First-principles data

[r2SCAN] Er5Si3 contact on Si(100), with B segregation: interfacial energy = 0.63 J m-2
[r2SCAN] V2Ga5 on Ge(110): interfacial energy = 1.02 J m-2
[r2SCAN] GdB2 contact on Ge(100): interfacial energy = 0.58 J m-2
[r2SCAN] Gd contact on Si(100): interfacial energy = -2.05 J m-2
[r2SCAN] CoSn2 contact on AlGaN2(10-10): interfacial energy = 1.71 J m-2
[r2SCAN] Er3Si5 contact on InAlAs2(110): interfacial energy = 0.01 J m-2
[r2SCAN] NiZn on 6H-SiC(000-1): interfacial energy = 1.32 J m-2
[r2SCAN] Y5Si3 contact on Si(100), with Se segregation: interfacial energy = -0.34 J m-2
[r2SCAN] Cr3Ge contact on BP(110): interfacial energy = 2.42 J m-2
[r2SCAN] TiRh3 on AlGaN2(0001): interfacial energy = 1.53 J m-2
[r2SCAN] Pt7Cu on GaN(0001): interfacial energy = 0.05 J m-2
[r2SCAN] PdGa5 on AlN(10-10): interfacial energy = 1.46 J m-2
[r2SCAN] YSe contact on In2AsP(110): interfacial energy = -0.16 J m-2
[r2SCAN] ZrNi3 contact on Si(111): interfacial energy = -0.18 J m-2
[r2SCAN] ZrSi2 on InP(110): interfacial energy = 0.70 J m-2
[r2SCAN] HfGa2 on β-Ga2O3(100): interfacial energy = -0.86 J m-2
[r2SCAN] IrGe on Ge(110): interfacial energy = 0.70 J m-2
[r2SCAN] ErAs contact on InGaP2(110): interfacial energy = -0.23 J m-2
[r2SCAN] Rh on ZnO(000-1): interfacial energy = 2.00 J m-2
[r2SCAN] Ni5Ga3 contact on 3C-SiC(110): interfacial energy = 2.08 J m-2
[r2SCAN] ErAu2 contact on GaN(000-1): interfacial energy = 0.97 J m-2
[r2SCAN] PtAl2 contact on AlN(0001): interfacial energy = 2.04 J m-2
[r2SCAN] Ag contact on BP(001): interfacial energy = 1.20 J m-2
[r2SCAN] Zr3Si2 contact on Si(100), with Mo segregation: interfacial energy = 0.65 J m-2
[r2SCAN] YZn12 contact on Si(111): interfacial energy = 0.81 J m-2
[r2SCAN] GdSi2 contact on SiGe(100): interfacial energy = 0.60 J m-2
[r2SCAN] TiSi on 3C-SiC(110): interfacial energy = 2.59 J m-2
[r2SCAN] Pd on Ga2AsSb(110): interfacial energy = -2.10 J m-2
[r2SCAN] ErAs on AlP(001): interfacial energy = 1.12 J m-2
[r2SCAN] Ag/Fe: interfacial energy = 0.935 J m-2, work of separation W_sep = 2.50 J m-2
[r2SCAN] YIr2 on AlSb(110): interfacial energy = 0.64 J m-2
[r2SCAN] LuB2 contact on c-BN(110): interfacial energy = 4.40 J m-2